Simulation summary

* Ga$_2$TaSc (Pmn2$_1$, No. 31), on the lattice of ScTaSn2: PBE mean density of states in a window of roughly ±0.4 eV centred on E$_F$ 0.819 states/eV per atom
* Mo$_2$WNbS$_8$ (Imm2, No. 44), +3% biaxial strain in the (010) plane, other dimensions held: r²SCAN mean density of states in a window of roughly ±0.4 eV centred on E$_F$ 0.212 states/eV per atom
* Pt$_2$VSi$_3$ (Pmc2$_1$, No. 26), +2% biaxial strain in the (001) plane: r²SCAN mean density of states in a window of roughly ±0.4 eV centred on E$_F$ 0.328 states/eV per atom, ΔE vs. the undeformed cell 12.69 meV per atom, average of the two in-plane principal stresses (tension taken as positive) 6.848 GPa
* RhRu$_{11}$ (Amm2, No. 38), -2.4% biaxial strain in the (010) plane: PBEsol mean density of states in a window of roughly ±0.4 eV centred on E$_F$ 0.781 states/eV per atom, ΔE vs. the undeformed cell 36.06 meV per atom, average of the two in-plane principal stresses (tension taken as positive) -18.65 GPa